Computed values

amorphous InGaZnO4 of low density (5.53 g/cm³), O atom (bonded to 2 In and 1 Ga; 3.83 Å from the defect) at an O vacancy (charge +2; the missing O was bonded to 2 In, 1 Ga and 1 Zn; nearest metals Ga at 2.0 Å, Zn at 2.0 Å, In at 2.2 Å, In at 2.7 Å and In at 2.8 Å) by DFT-r2SCAN (remark: not checked against measurements; a learned potential made the glass; without the cell's charged background, about 0.2 eV higher per unit of positive charge; with the core hole its sign may differ) -> initial-state O 1s core-level shift (CLS) from the mean O binding energy in the defect-free film 0.14 eV, initial-state O 1s core-level binding energy shift relative to the same atom in the defect-free structure 0.03 eV